compound & case & theory & remark & energy of the reversed state relative to the start, with the dopants left in place [meV per formula unit] & spontaneous polarization (half the charge switched along c) [μC/cm²] \\
\hline
V-doped polar orthorhombic (Pca2_1) HfO2 with V on 12.5% of the cation sites and compensating vacancies on 3.12% of the cation sites & stress-free boundary conditions, one quasirandom Hf27V4O64 simulation cell, whole-cell polarization switching that swaps polar and spacer layers & LDA & not checked against measurements & 18.2 & 48.0 \\
Pca2₁ HfO2 with Y on 12.5% and Nb on 12.5% of the cation sites & stress-free boundary conditions, one quasirandom Hf24Y4Nb4O64 simulation cell, whole-cell polarization switching that swaps polar and spacer layers & PBEsol & not checked against measurements & -5.2 & 53.2 \\
Pca2₁ ZrO2 with 6.25% Ge on the cation sites & zero stress, one Zr30Ge2O64 SQS supercell, coherent switching path through the t-phase & r2SCAN+rVV10 & not checked against measurements & 10.1 & 43.6 \\
polar orthorhombic (Pca21) HfO2 with La on 6.25% of the cation sites, Ce on 3.12% of the cation sites and compensating vacancies on 1.56% of the O sites & stress-free, one quasi-random Hf29La2CeO63 cell, uniform polarization reversal with the polar and spacer layers swapping roles & LDA & not checked against measurements & 20.4 & 47.7 \\